Calculated properties

[HISS] H_i defect in amorphous In-Sn oxide, cation ratio In:Sn = 9:1, averaged over samples, E_F at the CBM, relative to ½H2 (remark: a learned potential made the glass; the activation energy is too high, to judge by measurements on In-Ga-Zn oxides): lowest formation energy plus long-range migration barrier (charge +1) = 0.02 eV
[HISS] interstitial H in amorphous In-Ga-Sn oxide (In:Ga:Sn = 4:1:1), 155-atom sample no. 2, Fermi level at the conduction band minimum, against ½H2 (remark: a learned potential made the glass; the activation energy is too high, to judge by measurements on In-Ga-Zn oxides): lowest formation energy plus long-range migration barrier (charge +1) = 0.16 eV
[HISS] interstitial H in amorphous In-Ga-Mg oxide (In:Ga:Mg = 1:1:1), 154-atom sample no. 6, Fermi level at the conduction band minimum, against ½H2 (remark: a learned potential made the glass; the activation energy is too high, to judge by measurements on In-Ga-Zn oxides): lowest formation energy plus long-range migration barrier (charge +1) = 0.98 eV
[r²SCAN] low-density amorphous InGaZnO4 (mass density 5.24 g/cm³) containing an H_i defect, model 3 (168 atoms/cell), Fermi level at E_C, reservoir ½H2 (remark: a learned potential made the glass; the activation energy is too high, to judge by measurements): lowest formation energy plus long-range migration barrier (charge +1) = -0.22 eV
[HSE] interstitial H in amorphous In-Si-Zn oxide (In:Si:Zn = 3:1:2), 145-atom sample no. 5, Fermi level at the conduction band minimum, against ½H2 (remark: a learned potential made the glass; the activation energy is too high, to judge by measurements on In-Ga-Zn oxides): lowest formation energy plus long-range migration barrier (charge +1) = 0.15 eV
[HISS] interstitial H in amorphous In-Ga-Zn oxide (In:Ga:Zn = 10:1:1), 177-atom sample no. 5, Fermi level at the conduction band minimum, against ½H2 (remark: a learned potential made the glass; the activation energy is too high, to judge by measurements): lowest formation energy plus long-range migration barrier (charge +1) = 0.11 eV
[HSE06 (relaxed in HSE06)] H_i defect in amorphous In-Ga oxide, cation ratio In:Ga = 2:1, model 5 (180 atoms/cell), Fermi level at E_C, reservoir ½H2 (remark: a learned potential made the glass; the activation energy is too high, to judge by measurements): lowest formation energy plus long-range migration barrier (charge +1) = 0.11 eV
[r²SCAN] H_i defect in amorphous In-W oxide, cation ratio In:W = 14:1, model 4 (156 atoms/cell), Fermi level at E_C, reservoir ½H2 (remark: a learned potential made the glass; the activation energy is too high, to judge by measurements on In-Ga-Zn oxides): lowest formation energy plus long-range migration barrier (charge +1) = -0.42 eV